Crystal	Space group	Case	Theory	Remark	Result
Ti4CO5	P-1	-	hybrid DFT (HSE06)	-	average DOS within approximately ±0.4 eV of the Fermi level 0.263 states/eV per atom
PtRhV₆	Pm3̄	-	DFT (r2SCAN)	-	average DOS within approximately ±0.4 eV of the Fermi level 1.049 states/eV per atom
CrInO₂ (112̄0) surface	R3̄m	film thickness 4.5 Å	PBEsol+DMFT	-	largest screened d-shell local moment in the paramagnetic phase 2.931 μ_B; largest instantaneous d-shell moment m_inst 3.087 μ_B
Ca3NSb	P63/mmc	-	hybrid DFT (HSE06)	-	computed maximum bandgap in the neighbourhood of the Fermi energy 1.224 eV; computed highest occupied to lowest unoccupied eigenvalue gap 1.224 eV
AgPt₁₂Mg₃	P4/mmm	-	optB88-vdW	-	average DOS within approximately ±0.4 eV of the Fermi level 0.779 states/eV per atom
Hf₂Y₂N₃ (001) surface	C2/m	film thickness 10.9 Å	DFT (PBEsol)	-	E_vac − EF 3.7 eV
AgRhMg₄	P4/mmm	lithium at the silver position (Li(Ag)), on 1 of 4 sublattice sites	DFT (r2SCAN)	doubtful	substitutional energy 0.3 eV
Ta₄Ba₃O₁₂	Im3̄m	antimony at the tantalum position (Sb(Ta)), on 1 of 8 sublattice sites	r²SCAN+SOC	-	average DOS within approximately ±0.4 eV of the Fermi level 0.097 states/eV per atom
Ti2MoAu	Fm-3m	-	PET-OMAD-S (machine-learned potential)	-	ΔHf -0.3 eV atom⁻¹
Co₃ZnTe₄O₁₂	P1̄	-	DFT (r2SCAN)	not the ground state	speed of sound (longitudinal, polycrystalline) 5.051 km s⁻¹; transverse wave speed cT in a polycrystalline solid 2.819 km s⁻¹; Debye temperature derived from elastic moduli 407.4 K
Sr₄SbBr₅ (010) surface	C2/m	film thickness 6.9 Å	DFT (r2SCAN)	-	computed Eg^dir 0.678 eV
AlOsO₄	P2₁/c	-	MACE-MPA-0 (machine-learned potential)	-	volume 10 Å³/atom
AlPt₉Nb₂	P4/mmm	-	DFT (r2SCAN)	-	average DOS within approximately ±0.4 eV of the Fermi level 0.695 states/eV per atom
ordered Ge₀.₂₅Si₀.₇₅	P4̄m2	-	r²SCAN+rVV10	-	computed maximum bandgap in the neighbourhood of the Fermi energy 0.634 eV; computed highest occupied to lowest unoccupied eigenvalue gap 0.634 eV
MnTaGe (101̄0) surface	P6̄2m	film thickness 22.2 Å	DFT (PBEsol)	-	magnetic moment per atom 0.3 Bohr magnetons per atom
CrB-type manganese monoboride (001) surface	-	film thickness 8.8 Å	DFT (PBEsol)	-	average DOS within approximately ±0.2 eV of the Fermi level 0.475 states/eV per atom; electron spin polarization in an energy window around EF -2.75 %; maximum local spin moment 2.581 μ_B